First-principles data

Task: estimate the DFT (r2SCAN) result for an orthorhombic PtIrMn2(010) slab in Cmmm, orthorhombic.
Answer: surface energy per unit area 2.62 J m-2